DFT results

orthorhombic Cd₅MgS₄Se₂ (Pmm2) | BEEF-vdW | ΔH_f: -0.79 eV per atom
trigonal ScPd₂ZnGa₂ (P3̄m1) | PET-OMat-S (machine-learned potential) | average volume per atom: 16.4 Å³ per atom
rhombohedral YSc₂Ga₂N₅ (R3̄m) | PET-OMAD-S (machine-learned potential) | min. optical phonon freq. at Γ (imag. as negative): 71.94 cm⁻¹ | κ_l,avg (300 K): 5.728 W/m·K | in-plane (⊥ c) lattice thermal conductivity at 300 K: 6.480 W/m·K | c-axis κ_lat at 300 K: 4.223 W/m·K | average lattice thermal conductivity of the isotopically pure crystal at 300 K: 5.747 W/m·K
rhombohedral TaS₂ (tantalum disulfide) (R3̄m), +6.75% shear strain between [11-20] and [1-100] | HSE06+D3(BJ) | calculated band gap E_g: 0.00 eV
orthorhombic W₂Co₃Al (Cmmm) | EAM (force field) | min. optical phonon freq. at Γ (imag. as negative): 39.06 cm⁻¹
Rh10SnPb (C2/m), -1% uniaxial strain along [100] | DFT-r2SCAN | average volume per atom: 14.8 Å³ per atom
orthorhombic ordered Na₀.₈K₀.₂I (Immm) | PET-OMat-S (machine-learned potential) | average volume per atom: 37.2 Å³ per atom
Pd3In (Pm-3m), +0.8% uniaxial strain along [110] | DFT-r2SCAN | calculated band gap E_g: 0.00 eV
Cs6OPo2 (P-3m1) | DFT-PBEsol | ε_s: 11.5
monoclinic W₂SeSO₈ (Cm) | DFT-r2SCAN | ΔH_f: -1.42 eV per atom
tetragonal Mn₂B (dimanganese boride) (I4/mcm), +2% biaxial strain in the (100) plane, other dimensions held | DFT-r2SCAN | average distance from each atom to its closest neighbor: 2.135 angstrom | minimum first-shell distance around B: 2.076 angstrom | distance from B to its farthest first-shell neighbor: 2.179 angstrom
hexagonal ZnTe (zinc telluride) (P6₃mc) | DSH | calculated band gap E_g: 2.59 eV; vs experimental value: ZnTe (cubic, F-43m): band gap = 2.25 eV (300 K)
orthorhombic ScNb₂B₄ (Immm) | PBEsol+DMFT | highest long-lived on-site d-electron moment in the paramagnetic (PM) phase: 0.000 μ_B | largest instantaneous d-electron local moment: 1.686 μ_B | quasiparticle mass enhancement 1/Z: 1.049
tetragonal LaRh₂Cu₄ (I4/mmm) | MACE-MPA-0 (machine-learned potential) | min. optical phonon freq. at Γ (imag. as negative): 52.66 cm⁻¹
tetragonal Zr₃FeZn₂ (P4/mmm) | DFT-r2SCAN | net spin moment: 0.07 μ_B/atom
Ta2WSiC4 (P3m1) | OFR2 | density of states within about 0.2 eV of the Fermi energy: 0.488 states/eV per atom
orthorhombic ordered Al₀.₂₅In₀.₂₅Ga₀.₅As₀.₇₅Sb₀.₂₅ (Amm2), +4.5% biaxial strain in the (001) plane, other dimensions held | DFT-PBEsol (remark: without LO-TO splitting) | maximum zone-center phonon frequency (no LO-TO splitting): 282 cm⁻¹
Cs2CaBrClI2 (Immm) | DFT-PBEsol (remark: doubtful) | m_h* (harmonic average over directions): 1.271 mₑ
monoclinic Na₂TlInCl₄ (P2/m) | DFT-r2SCAN | ΔH_f: -1.55 eV per atom
cubic Zr₇In (Fm3̄m) | DFT-PBEsol | min. optical phonon freq. at Γ (imag. as negative): 42.94 cm⁻¹
hexagonal PdGaO₂ (P6₃/mmc) | DFT-PBEsol | ΔH_f: -1.30 eV per atom
monoclinic ordered InAs₀.₂₅P₀.₇₅ (Cm) | GFN1-xTB (tight binding) | average volume per atom: 26.9 Å³ per atom
tetragonal Si₂Al (P4/mmm) | DFT-r2SCAN | average volume per atom: 15.3 Å³ per atom
ZrNbMo4 (P-3m1) | r2SCAN+rVV10 | average volume per atom: 16.7 Å³ per atom